Compound & Space group & System & Method & Remark & Result \\
\hline
cubic carbon (C) & Fd$\bar{3}$m, No. 227 & Ca$_{\mathrm{C}}$ & r²SCAN & - & QTAIM charge of the Ca atom with the defect in the +2 charge state 1.17 e; QTAIM charge of the Ca atom with the defect in the +1 charge state 1.11 e; QTAIM charge of the Ca atom with the defect in the -1 charge state 1.08 e; QTAIM charge of the Ca atom with the defect in the -2 charge state 1.06 e \\
PbZrO3 & Pbam & Ca on Pb's site, on the 4h site with 8 O neighbours at a mean 2.73 Å & r²SCAN & this charge state isn't settled & QTAIM charge of the Ca atom with the defect in the 0 charge state 1.63 e; QTAIM charge of the Ca atom with the defect in the -2 charge state 1.61 e \\
ordered inverse spinel zinc orthostannate & P4$_1$22, No. 91 & Ca$_{\mathrm{Sn}}$ & r²SCAN & - & QTAIM charge of the Ca atom with the defect in the -1 charge state 1.55 e; QTAIM charge of the Ca atom with the defect in the -2 charge state 1.54 e \\
monoclinic ordered In$_{0.125}$Al$_{0.875}$N & Cm, No. 8 & Ca$_{\mathrm{In}}$, chemically ordered alloy & r²SCAN & - & QTAIM charge of the Ca atom with the defect in the -1 charge state 1.40 e \\